Calculations on B-for-Si substitution at the CSL interface of tetragonal MoSi2(110) and WC-type TaN(0001) (Ta-terminated) (solute occupying an Si site 0.6 Å from the interface plane, one per 0.71 nm², surface cells matched 4:9, rotated by 0.1°, TaN strained 2.8% and 2.5%) with r²SCAN (remark: not checked against measurements; an idealized interface, with no sites tried inside the TaN) yield a segregation energy from a substitutional site in bulk MoSi2 (negative if bound) of -0.48 eV.